ab initio molecular dynamics (r2SCAN, at a learned potential's melting point) gives SrAu3Al4 (P4/mmm) (remark: with its light atoms made heavier) an average atomic diffusion coefficient in the melt at the calculated melting point (AIMD) of 1.3 10⁻⁵ cm²/s.